Calculated properties

Ta(CH3)2 adsorbed on Si-terminated TaSi2(10-12) was studied in r²SCAN+rVV10//rev-vdW-DF2 (remark: the same calculation in rev-vdW-DF2 missed its lab check), where its formation energy (against Ta(s), CH4(g) and H2(g)) equals 0.86 eV.
the CN/Ru(0001) adsorption system was studied in RPBE//rev-vdW-DF2 (remark: the same calculation in rev-vdW-DF2 missed its lab check), where its formation energy (against CH4(g), NH3(g) and H2(g)) equals 2.30 eV.
O_i in low-density a-InGaZnO4 (ρ = 5.24 g/cm³) (site with a peroxide configuration at q = 0, one O bonded to two In (2.18, 2.21 Å), the other to Ga (1.96 Å) and In (2.22 Å), E_F at the CBM, referenced to ½O2) was studied in DD-PBE0 (remark: a learned potential made the glass; not checked against measurements, and a related check on crystals missed; one site in one model), where its formation energy (charge 0) equals 0.64 eV and its formation energy (charge -2) equals -3.07 eV.
interstitial F in amorphous In-Ga-Zn oxide (In:Ga:Zn = 4:1:1) (at a site where it rests at charge -1 as a fluoride ion, with F bonded to In at 2.13 Å, In at 2.17 Å, Fermi level at the conduction band minimum, against ½F2) was studied in HISS (remark: a learned potential made the glass; not checked against measurements; one site in one model; includes a lasting rearrangement of the glass), where its formation energy (charge -1) equals -3.68 eV.
Within optB88-vdW//rev-vdW-DF2, SiClF/C49-TiSi2(021) (Si-terminated, a < c < b) (remark: the same calculation in rev-vdW-DF2 missed its lab check) is found to have a formation energy (against HF(g), SiH4(g), HCl(g) and H2(g)) of -2.71 eV.
Within optB88-vdW//rev-vdW-DF2, Ta(CH2)(CH3)2Cl2 adsorbed on Al-terminated Al3Ta(110) (remark: the same calculation in rev-vdW-DF2 missed its lab check) is found to have a formation energy (against Ta(s), CH4(g), HCl(g) and H2(g)) of -0.74 eV.
Within HSE06 (relaxed in HSE06), substitutional Cl on the O site in amorphous In-Zn-O (In:Zn = 5:1) (on O site, pre-defect bond distances to Zn/In/In = 1.93/2.10/2.14 Å, E_C − E_F = 0, w.r.t. ½Cl2 and ½O2) (remark: a learned potential made the glass; not checked against measurements; one site in one model) is found to have a formation energy (charge +1) of 0.48 eV.
Within HSE06, oxygen vacancy near the interface of (0001)-oriented Al0.25Ga0.75N with Al2O3 (1.1 Å into the amorphous Al2O3 from interface 1, the Ga face, (0001), of Al0.25Ga0.75N against Al2O3, at a site bonded to 2 Al + 1 Ga, Fermi level at the VBM of Al0.25Ga0.75N, against O2 molecules) (remark: one site in one model; a lower structure may be missing; not checked against measurements) is found to have a formation energy (charge +2) of 0.31 eV.